Simulation summary

| Formula | System | Method | Remark | Infrared intensity per cell for polarization perpendicular to the surface [km/mol] |
|---|---|---|---|---|
| (101)-oriented alpha-cristobalite SiO2 with 4.9 Q3 Si-OH surface sites per nm² | band of the symmetric C-H stretch of CH3 bonded to Si (3 modes per cell) at the reacting site before the step O-SiMe3* + SiH2(NEt2)2 → O-SiH2(NEt2)* + SiMe3(NEt2) (earlier: SiMe3(NMe2) binds at O-H and loses NMe2 as HNMe2), 1.6 nm² supercell | r2SCAN+rVV10 | not checked against measurements | 2.2 |